First-principles data

Calculations on an ordered monolayer of the phosphonic acid C6H7O3P (R-PO(OH)2 → RPO3* + H2, R = phenyl) on clean Co(0001) (coverage 4.76 molecules nm⁻², 2 per surface cell) with rev-vdW-DF2 (remark: not checked against measurements; uncertain by about 0.2 μB) yield a ΔM_spin of the FM slab upon adsorption of 0.5 μB per molecule.